Simulation summary

Compound, Case, Theory, Remark, Lattice thermal conductivity κ_L at 200 K [W/(m·K)], Lattice thermal conductivity κ_L at 400 K [W/(m·K)], Lattice thermal conductivity κ_L at 600 K [W/(m·K)]
4H-silicon carbide, "Li substituting for C, 4H, C(k) site, q = +3, off-center Li (vacancy-interstitial-like), no phonon-carrier scattering, n_def = 1×10²⁰ cm⁻³, orientational average", PBEsol (partly with r²SCAN force constants) + T-matrix and Boltzmann transport, "the same calculation in r2SCAN missed its lab check on dopants that give free carriers; the defect's scattering is probably a little low; from a small supercell, whose images affect the defect strongly", 251, 116, 81.3